InSnS₃ (P3̄1m); rVV10; C44: 1.10 GPa; ν_VRH: 0.365
SnGe₄Si (P3m1); MACE-MPA-0 (machine-learned potential); C44: 26.66 GPa; ν_VRH: 0.297; empirically estimated Vickers hardness: 4.583 GPa; aggregate compressional wave velocity V_P: 4.625 km s⁻¹; transverse sound velocity v_t of the polycrystalline aggregate: 2.486 km s⁻¹; Θ_D (elastic): 284.0 K
calcium cyanamide (R3̄m); DFT-r2SCAN; C44: 5.47 GPa; maximum zone-centre vibrational frequency of the computational cell: 2104 cm-1; ν_VRH: 0.386
LaMnGa (P4/nmm); DFT-r2SCAN (remark: not the ground state; doubtful); C44: 24.37 GPa; ν_VRH: 0.262; aggregate compressional wave velocity V_P: 3.892 km s⁻¹; transverse sound velocity v_t of the polycrystalline aggregate: 2.209 km s⁻¹; Θ_D (elastic): 254.7 K
HgHfI₆ (R3̄); DFT-r2SCAN; C44: 2.68 GPa
BaSb (P6̄m2); DFT-PBEsol; C44: 17.96 GPa; ν_VRH: 0.286; aggregate compressional wave velocity V_P: 3.136 km s⁻¹; transverse sound velocity v_t of the polycrystalline aggregate: 1.718 km s⁻¹; Θ_D (elastic): 164.7 K
Sn₃GeS₂Se₆ (P3m1); MACE-MPA-0+D3(BJ) (machine-learned potential); C44: 8.08 GPa; ν_VRH: 0.266
K₂LiIrBr₆ (P3̄m1); DFT-PBEsol; C44: 0.44 GPa
Sc₂RuIr (P4/mmm); SevenNet-0 (machine-learned potential); C44: 36.06 GPa; ν_VRH: 0.383; aggregate compressional wave velocity V_P: 4.659 km s⁻¹; transverse sound velocity v_t of the polycrystalline aggregate: 2.030 km s⁻¹; Θ_D (elastic): 267.1 K
CdRhPdZn (F4̄3m); DFT-PBEsol; C44: 78.19 GPa; ν_VRH: 0.349; aggregate compressional wave velocity V_P: 4.717 km s⁻¹; transverse sound velocity v_t of the polycrystalline aggregate: 2.271 km s⁻¹; Θ_D (elastic): 308.9 K
SrRh₃Sn₂ (P6mm); PET-OMat-S (machine-learned potential); C44: 60.56 GPa; ν_VRH: 0.278; aggregate compressional wave velocity V_P: 4.620 km s⁻¹; transverse sound velocity v_t of the polycrystalline aggregate: 2.560 km s⁻¹; Θ_D (elastic): 308.0 K
rhombohedral BiAlO₃ (R3c); PET-OMAD-S (machine-learned potential); C44: 64.37 GPa; ν_VRH: 0.269; aggregate compressional wave velocity V_P: 5.260 km s⁻¹; transverse sound velocity v_t of the polycrystalline aggregate: 2.958 km s⁻¹; Θ_D (elastic): 440.4 K
Ta₂Mn₃Si (R3̄m); SevenNet-l3i5 (machine-learned potential); C44: 69.05 GPa; ν_VRH: 0.361; aggregate compressional wave velocity V_P: 5.324 km s⁻¹; transverse sound velocity v_t of the polycrystalline aggregate: 2.481 km s⁻¹; Θ_D (elastic): 351.6 K
In₂PSb (R3m); MACE-MPA-0+D3(BJ) (machine-learned potential); C44: 15.37 GPa; ν_VRH: 0.346; empirically estimated Vickers hardness: 2.769 GPa; aggregate compressional wave velocity V_P: 3.835 km s⁻¹; transverse sound velocity v_t of the polycrystalline aggregate: 1.861 km s⁻¹; Θ_D (elastic): 200.4 K
CaMn₃O₆ (R3); PET-OMat-S (machine-learned potential); C44: 57.48 GPa; ν_VRH: 0.305; aggregate compressional wave velocity V_P: 7.020 km s⁻¹; transverse sound velocity v_t of the polycrystalline aggregate: 3.718 km s⁻¹; Θ_D (elastic): 550.4 K
Cd₂Cu (P4/mmm); MACE-MPA-0 (machine-learned potential); C44: 4.84 GPa; ν_VRH: 0.423; aggregate compressional wave velocity V_P: 2.864 km s⁻¹; transverse sound velocity v_t of the polycrystalline aggregate: 1.047 km s⁻¹; Θ_D (elastic): 134.5 K